DFT results

Formula & System & Functional & Bader charge of the reacting W atom at the transition state [e] & Bader charge of the reacting Ta atom at the transition state [e] & Bader charge of the reacting N atom at the transition state [e] \\
\hline
clean W(110) & reaction Ta(NMe2)5 → Ta(NMe2)4* + NMe2* (Ta(NMe2)5 = pentakis(dimethylamido)tantalum) at a full inhibitor layer of aniline (bound by aniline → C6H6N* + ½ H2; 2.0 per nm²), less one molecule per cell,, A = 1.48 nm² per cell & r²SCAN+rVV10 & 0.36 & 2.52 & -1.18 \\